Simulation summary

Q: What does SCAN+rVV10 give for Lu2TeS (R-3m)?
A: The formation energy from the elements is -1.66 eV/atom.

Q: What does PBEsol give for La2Pt2Ag (Cmmm)?
A: The formation energy from the elements is -0.83 eV/atom.

Q: What does vdW-DF3-opt2 give for trigonal Ga5Al3Te3Se5 (#156) (remark: doubtful: it includes the strain energy of another functional's geometry)?
A: The formation energy from the elements is -0.51 eV/atom.

Q: What does MACE-MPA-0 (machine-learned potential) give for rhombohedral intermetallic Ni2CoAl4 (#166) (remark: doubtful: it relaxed to a cell whose proportions differ from the given one's by over 8%)?
A: The formation energy from the elements is -0.23 eV/atom.

Q: What does r²SCAN give for rhombohedral HgZn4Se2Te3 (#160)?
A: The formation energy from the elements is -0.53 eV/atom.

Task: estimate the PBEsol result for CsLiIn4Bi2 (P3m1).
Answer: formation energy from the elements -0.13 eV/atom

Task: estimate the PET-OMat-S (machine-learned potential) result for MnRuSi2 (P21).
Answer: formation energy from the elements -0.52 eV/atom

Task: estimate the PBEsol result for orthorhombic LiPAsN (#24).
Answer: formation energy from the elements -0.34 eV/atom

Q: What does rVV10 give for triclinic C4H6Cl10Ge4 (#2)?
A: The formation energy from the elements is -0.61 eV/atom.

Q: What does HSE06 give for orthorhombic lutetium aluminum oxide Lu3AlO6 (#36)?
A: The formation energy from the elements is -3.58 eV/atom.

Q: What does PET-OMat-S (machine-learned potential) give for trigonal iron sulfide Fe5S6 (#163)?
A: The formation energy from the elements is -0.35 eV/atom.

Task: estimate the MACE-MPA-0 (machine-learned potential) result for monoclinic lithium chromium bromide Li2CrBr5 (#8).
Answer: formation energy from the elements -1.25 eV/atom

Q: What does BEEF-vdW give for rhombohedral NaClF6 (#166)?
A: The formation energy from the elements is -1.12 eV/atom.

Q: What does r²SCAN give for monoclinic strontium magnesium chloride Sr2MgCl6 (#12)?
A: The formation energy from the elements is -2.53 eV/atom.

Task: estimate the vdW-DF-cx result for rhombohedral Zr3TaC2N2 (#166) (remark: doubtful: it includes the strain energy of another functional's geometry).
Answer: formation energy from the elements -1.46 eV/atom

Q: What does PBEsol give for Pd2Ge (P63/mmc)?
A: The formation energy from the elements is -0.44 eV/atom.

Task: estimate the PET-MAD-S 1.6 (machine-learned potential) result for Ge4S2SeTe (R3m) (R3m order with 10% unlike pairs).
Answer: formation energy from the elements -0.12 eV/atom

Task: estimate the PBEsol result for monoclinic Cd4Te2SSe (#8).
Answer: formation energy from the elements -0.45 eV/atom

Task: estimate the r2SCAN+D3(BJ) result for trigonal Ta2Re2S7Te (#156).
Answer: formation energy from the elements -0.76 eV/atom

Q: What does PBEsol give for rhombohedral Cd2Zn2S3Se (#160)?
A: The formation energy from the elements is -0.66 eV/atom.

Q: What does SOGGA give for orthorhombic intermetallic Zr3FeCu (#69) (remark: doubtful: it includes the strain energy of another functional's geometry)?
A: The formation energy from the elements is -0.10 eV/atom.

Q: What does r²SCAN give for trigonal intermetallic W3ReMn8 (#156)?
A: The formation energy from the elements is 0.19 eV/atom.

Task: estimate the PBEsol result for Sr2Zn4GeSi3 (P-4m2).
Answer: formation energy from the elements -0.34 eV/atom

Task: estimate the PBEsol result for rhombohedral copper chromium niobium sulfide Cu2Cr3NbS8 (#166).
Answer: formation energy from the elements -0.74 eV/atom